We ran HSE on an O vacancy decorated with NH near the interface of amorphous SiO2 on amorphous InGaZnO4 (depth in a-SiO2 = 0.3 Å, relative to interface 1) (remark: one site in one model; shallow levels aren't counted; the passivant doesn't stay bonded at the defect; includes a wider rearrangement of the stack; a more oxidized form may be more stable) and found that its thermodynamically stable charge state with EF at the valence band maximum of amorphous InGaZnO4 is 6 e and its q at EF = E_CBM of amorphous InGaZnO4 is 0.00 e.
We ran HSE on In_Hf defect near the interface between amorphous HfO2 and the amorphous InGaZnO4 beneath it (7-coordinated site (all O) in amorphous HfO2, 2.1 Å away from interface 1) (remark: one site in one model; shallow levels aren't counted) and found that its thermodynamically stable charge state with EF at the valence band maximum of amorphous InGaZnO4 is 1 e and its q at EF = E_CBM of amorphous InGaZnO4 is -1 e.
When Zn_Al defect near the interface between amorphous Al2O3 and the amorphous InGaZnO4 beneath it (4-coordinated site (all O) in amorphous Al2O3, 2.0 Å away from interface 2) is calculated with HSE (remark: one site in one model; shallow levels aren't counted), the thermodynamically stable charge state with EF at the valence band maximum of amorphous InGaZnO4 is 1 e and the q at EF = E_CBM of amorphous InGaZnO4 is -1 e.